Compound & Symmetry & Case & Functional & Mean nearest-neighbour distance [Å] & Distance between the top and bottom atomic planes of the slab [Å] & Minimum nearest-neighbour distance [Å] \\
\hline
trigonal Hf₂Ta₂CN₃ & P-3m1, No. 164 & (11-20) face, 7.7 Å thick film & DFT-r2SCAN & 2.124 & 6.141 & 2.010 \\
orthorhombic MgZn₂S₂Te & Imm2, No. 44 & (100) face, 4.0 Å thick film & DFT-HSE06 & 2.323 & 4.782 & 2.250 \\